Relaxed structures from a DFT study of CoSi (P213); B20 structure, in shear on (001) along [100]

They can include metastable forms, forms that only their symmetry keeps from distorting, and reference structures, such as a clean host or a free molecule. Many lattices were held, and may come from another functional.

The crystal (CoSi), relaxed in r2SCAN with its shear strain held at 1.4% and its other strains free:
{"group": "P2_1", "cell": {"a": 4.381, "b": 4.38, "c": 4.381, "beta": 90.8}, "sites": [["Co", "2a", 0.1452, 0.6461, 0.8962], ["Co", "2a", 0.3536, 0.3546, 0.3954], ["Si", "2a", 0.1562, 0.8433, 0.4068], ["Si", "2a", 0.3435, 0.156, 0.906]]}

The crystal (CoSi), relaxed in r2SCAN with its shear strain held at 3.5% and its other strains free:
{"group": "P2_1", "cell": {"a": 4.382, "b": 4.379, "c": 4.386, "beta": 92.0}, "sites": [["Co", "2a", 0.1473, 0.8551, 0.605], ["Co", "2a", 0.3556, 0.1465, 0.103], ["Si", "2a", 0.1568, 0.6555, 0.0943], ["Si", "2a", 0.3442, 0.3429, 0.5923]]}

The crystal (CoSi), relaxed in r2SCAN with its shear strain held at 7% and its other strains free:
{"group": "P2_1", "cell": {"a": 4.387, "b": 4.375, "c": 4.402, "beta": 93.99}, "sites": [["Co", "2a", 0.1489, 0.8562, 0.6052], ["Co", "2a", 0.3569, 0.147, 0.1013], ["Si", "2a", 0.157, 0.6545, 0.0943], ["Si", "2a", 0.3449, 0.3424, 0.5901]]}

The crystal (CoSi), relaxed in r2SCAN with its shear strain held at 10.5% and its other strains free:
{"group": "P2_1", "cell": {"a": 4.393, "b": 4.369, "c": 4.427, "beta": 95.96}, "sites": [["Co", "2a", 0.151, 0.8574, 0.6047], ["Co", "2a", 0.3581, 0.1473, 0.0991], ["Si", "2a", 0.1572, 0.6532, 0.0934], ["Si", "2a", 0.3459, 0.3421, 0.5873]]}

The crystal (CoSi), relaxed in r2SCAN with its shear strain held at 14% and its other strains free:
{"group": "P2_1", "cell": {"a": 4.405, "b": 4.359, "c": 4.463, "beta": 97.9}, "sites": [["Co", "2a", 0.1543, 0.8589, 0.6027], ["Co", "2a", 0.3598, 0.147, 0.0959], ["Si", "2a", 0.1576, 0.6515, 0.0912], ["Si", "2a", 0.347, 0.3425, 0.5828]]}

The crystal (CoSi), relaxed in r2SCAN with its shear strain held at 17.5% and its other strains free:
{"group": "P2_1", "cell": {"a": 4.421, "b": 4.348, "c": 4.503, "beta": 99.8}, "sites": [["Co", "2a", 0.1589, 0.8608, 0.5987], ["Co", "2a", 0.3614, 0.1462, 0.0919], ["Si", "2a", 0.1578, 0.6495, 0.0875], ["Si", "2a", 0.348, 0.3434, 0.5775]]}

The crystal (CoSi), relaxed in r2SCAN with its shear strain held at 21% and its other strains free:
{"group": "P2_1", "cell": {"a": 4.481, "b": 4.331, "c": 4.509, "beta": 101.77}, "sites": [["Co", "2a", 0.1679, 0.8625, 0.5855], ["Co", "2a", 0.3632, 0.1445, 0.0862], ["Si", "2a", 0.1575, 0.6472, 0.0767], ["Si", "2a", 0.3464, 0.3458, 0.5697]]}

The crystal (CoSi), relaxed in r2SCAN with its shear strain held at 20.12% and its other strains free:
{"group": "P2_1", "cell": {"a": 4.454, "b": 4.337, "c": 4.52, "beta": 101.24}, "sites": [["Co", "2a", 0.1371, 0.6452, 0.9121], ["Co", "2a", 0.3354, 0.3621, 0.4084], ["Si", "2a", 0.1525, 0.8449, 0.4279], ["Si", "2a", 0.3423, 0.1479, 0.9184]]}

The crystal (CoSi), relaxed in r2SCAN with its shear strain held at 19.25% and its other strains free:
{"group": "P2_1", "cell": {"a": 4.442, "b": 4.341, "c": 4.514, "beta": 100.77}, "sites": [["Co", "2a", 0.1378, 0.6456, 0.9106], ["Co", "2a", 0.3374, 0.3616, 0.4059], ["Si", "2a", 0.1523, 0.8443, 0.4259], ["Si", "2a", 0.3423, 0.1484, 0.9162]]}

The crystal (CoSi), relaxed in r2SCAN with its shear strain held at 18.65% and its other strains free:
{"group": "P2_1", "cell": {"a": 4.433, "b": 4.344, "c": 4.511, "beta": 100.43}, "sites": [["Co", "2a", 0.1381, 0.6459, 0.9096], ["Co", "2a", 0.3389, 0.3613, 0.404], ["Si", "2a", 0.1521, 0.8439, 0.4246], ["Si", "2a", 0.3422, 0.1489, 0.9146]]}

The crystal (CoSi), relaxed in PBEsol with its shear strain held at 1.4% and its other strains free:
{"group": "P2_1", "cell": {"a": 4.388, "b": 4.388, "c": 4.389, "beta": 90.8}, "sites": [["Co", "2a", 0.1464, 0.8546, 0.6046], ["Co", "2a", 0.3548, 0.146, 0.1038], ["Si", "2a", 0.1568, 0.6564, 0.0936], ["Si", "2a", 0.3434, 0.343, 0.5929]]}

The crystal (CoSi), relaxed in PBEsol with its shear strain held at 3.5% and its other strains free:
{"group": "P2_1", "cell": {"a": 4.39, "b": 4.387, "c": 4.392, "beta": 92.0}, "sites": [["Co", "2a", 0.1473, 0.8551, 0.605], ["Co", "2a", 0.3557, 0.1464, 0.103], ["Si", "2a", 0.1569, 0.6559, 0.0939], ["Si", "2a", 0.3436, 0.3426, 0.5921]]}

The crystal (CoSi), relaxed in PBEsol with its shear strain held at 7% and its other strains free:
{"group": "P2_1", "cell": {"a": 4.395, "b": 4.382, "c": 4.408, "beta": 94.0}, "sites": [["Co", "2a", 0.1429, 0.6469, 0.8987], ["Co", "2a", 0.351, 0.3561, 0.3948], ["Si", "2a", 0.1559, 0.8421, 0.41], ["Si", "2a", 0.343, 0.1549, 0.9062]]}

The crystal (CoSi), relaxed in PBEsol with its shear strain held at 10.5% and its other strains free:
{"group": "P2_1", "cell": {"a": 4.403, "b": 4.375, "c": 4.433, "beta": 95.97}, "sites": [["Co", "2a", 0.1512, 0.8575, 0.6044], ["Co", "2a", 0.3585, 0.1471, 0.0988], ["Si", "2a", 0.157, 0.6536, 0.0927], ["Si", "2a", 0.3449, 0.3419, 0.5872]]}

The crystal (CoSi), relaxed in PBEsol with its shear strain held at 14% and its other strains free:
{"group": "P2_1", "cell": {"a": 4.414, "b": 4.367, "c": 4.466, "beta": 97.91}, "sites": [["Co", "2a", 0.1544, 0.8588, 0.6027], ["Co", "2a", 0.36, 0.1469, 0.0959], ["Si", "2a", 0.1571, 0.6521, 0.0905], ["Si", "2a", 0.3457, 0.3421, 0.5833]]}

The crystal (CoSi), relaxed in PBEsol with its shear strain held at 17.5% and its other strains free:
{"group": "P2_1", "cell": {"a": 4.435, "b": 4.357, "c": 4.499, "beta": 99.83}, "sites": [["Co", "2a", 0.1385, 0.646, 0.9081], ["Co", "2a", 0.3402, 0.3605, 0.4028], ["Si", "2a", 0.1538, 0.8433, 0.4224], ["Si", "2a", 0.3425, 0.1502, 0.9144]]}

The crystal (CoSi), relaxed in PBEsol with its shear strain held at 21% and its other strains free:
{"group": "P2_1", "cell": {"a": 4.497, "b": 4.342, "c": 4.501, "beta": 101.81}, "sites": [["Co", "2a", 0.1369, 0.6443, 0.9142], ["Co", "2a", 0.3312, 0.3618, 0.4172], ["Si", "2a", 0.1556, 0.8457, 0.4303], ["Si", "2a", 0.3426, 0.1482, 0.9263]]}

The crystal (CoSi), relaxed in PBEsol with its shear strain held at 19.25% and its other strains free:
{"group": "P2_1", "cell": {"a": 4.453, "b": 4.351, "c": 4.513, "beta": 100.79}, "sites": [["Co", "2a", 0.1633, 0.8613, 0.5928], ["Co", "2a", 0.3623, 0.1453, 0.0894], ["Si", "2a", 0.1575, 0.6492, 0.082], ["Si", "2a", 0.346, 0.3442, 0.5743]]}

The crystal (CoSi), relaxed in PBEsol with its shear strain held at 20.12% and its other strains free:
{"group": "P2_1", "cell": {"a": 4.472, "b": 4.347, "c": 4.509, "beta": 101.29}, "sites": [["Co", "2a", 0.1659, 0.8615, 0.5886], ["Co", "2a", 0.3627, 0.1449, 0.0877], ["Si", "2a", 0.1574, 0.6488, 0.0785], ["Si", "2a", 0.3454, 0.3448, 0.5722]]}

The crystal (CoSi), relaxed in PBEsol with its shear strain held at 18.47% and its other strains free:
{"group": "P2_1", "cell": {"a": 4.445, "b": 4.353, "c": 4.506, "beta": 100.36}, "sites": [["Co", "2a", 0.1616, 0.8608, 0.5949], ["Co", "2a", 0.3619, 0.1457, 0.0905], ["Si", "2a", 0.1574, 0.6498, 0.0839], ["Si", "2a", 0.346, 0.3437, 0.576]]}

The crystal (CoSi), relaxed in RPBE with its shear strain held at 1.4% and its other strains free:
{"group": "P2_1", "cell": {"a": 4.456, "b": 4.455, "c": 4.456, "beta": 90.8}, "sites": [["Co", "2a", 0.1444, 0.6453, 0.8954], ["Co", "2a", 0.3545, 0.3553, 0.3946], ["Si", "2a", 0.1566, 0.843, 0.4071], ["Si", "2a", 0.3432, 0.1564, 0.9064]]}

The crystal (CoSi), relaxed in RPBE with its shear strain held at 3.5% and its other strains free:
{"group": "P2_1", "cell": {"a": 4.457, "b": 4.454, "c": 4.461, "beta": 92.0}, "sites": [["Co", "2a", 0.1437, 0.6457, 0.8962], ["Co", "2a", 0.3536, 0.3559, 0.3943], ["Si", "2a", 0.1563, 0.8426, 0.408], ["Si", "2a", 0.343, 0.1559, 0.9061]]}

The crystal (CoSi), relaxed in RPBE with its shear strain held at 7% and its other strains free:
{"group": "P2_1", "cell": {"a": 4.462, "b": 4.45, "c": 4.477, "beta": 93.99}, "sites": [["Co", "2a", 0.148, 0.8569, 0.6059], ["Co", "2a", 0.3574, 0.1462, 0.1021], ["Si", "2a", 0.1573, 0.6548, 0.0938], ["Si", "2a", 0.3444, 0.3421, 0.59]]}

The crystal (CoSi), relaxed in RPBE with its shear strain held at 10.5% and its other strains free:
{"group": "P2_1", "cell": {"a": 4.469, "b": 4.442, "c": 4.505, "beta": 95.96}, "sites": [["Co", "2a", 0.1414, 0.6464, 0.9001], ["Co", "2a", 0.3498, 0.3581, 0.3948], ["Si", "2a", 0.1547, 0.842, 0.4131], ["Si", "2a", 0.3426, 0.1535, 0.9072]]}

The crystal (CoSi), relaxed in RPBE with its shear strain held at 14% and its other strains free:
{"group": "P2_1", "cell": {"a": 4.479, "b": 4.432, "c": 4.542, "beta": 97.89}, "sites": [["Co", "2a", 0.1533, 0.8596, 0.6034], ["Co", "2a", 0.3597, 0.1462, 0.0971], ["Si", "2a", 0.1576, 0.6519, 0.0907], ["Si", "2a", 0.3463, 0.3423, 0.5828]]}

The crystal (CoSi), relaxed in RPBE with its shear strain held at 17.5% and its other strains free:
{"group": "P2_1", "cell": {"a": 4.497, "b": 4.421, "c": 4.581, "beta": 99.8}, "sites": [["Co", "2a", 0.1389, 0.6453, 0.9068], ["Co", "2a", 0.3415, 0.3612, 0.4017], ["Si", "2a", 0.1531, 0.8436, 0.4229], ["Si", "2a", 0.3419, 0.1499, 0.9138]]}

The crystal (CoSi), relaxed in RPBE with its shear strain held at 21% and its other strains free:
{"group": "P2_1", "cell": {"a": 4.557, "b": 4.404, "c": 4.589, "beta": 101.76}, "sites": [["Co", "2a", 0.1378, 0.6439, 0.913], ["Co", "2a", 0.3318, 0.3621, 0.4158], ["Si", "2a", 0.1548, 0.8461, 0.4305], ["Si", "2a", 0.3419, 0.1479, 0.9241]]}

The crystal (CoSi), relaxed in RPBE with its shear strain held at 20.12% and its other strains free:
{"group": "P2_1", "cell": {"a": 4.532, "b": 4.409, "c": 4.596, "beta": 101.25}, "sites": [["Co", "2a", 0.138, 0.6443, 0.9111], ["Co", "2a", 0.3348, 0.362, 0.4105], ["Si", "2a", 0.1537, 0.8453, 0.4283], ["Si", "2a", 0.3419, 0.1483, 0.92]]}

The crystal (CoSi), relaxed in RPBE with its shear strain held at 19.25% and its other strains free:
{"group": "P2_1", "cell": {"a": 4.517, "b": 4.413, "c": 4.594, "beta": 100.76}, "sites": [["Co", "2a", 0.1383, 0.6447, 0.9094], ["Co", "2a", 0.3376, 0.3618, 0.4065], ["Si", "2a", 0.1533, 0.8446, 0.4263], ["Si", "2a", 0.3419, 0.1489, 0.9174]]}

The crystal (CoSi), relaxed in RPBE with its shear strain held at 18.47% and its other strains free:
{"group": "P2_1", "cell": {"a": 4.507, "b": 4.417, "c": 4.589, "beta": 100.33}, "sites": [["Co", "2a", 0.1386, 0.6451, 0.9082], ["Co", "2a", 0.3396, 0.3615, 0.4039], ["Si", "2a", 0.1531, 0.844, 0.4246], ["Si", "2a", 0.3419, 0.1494, 0.9154]]}
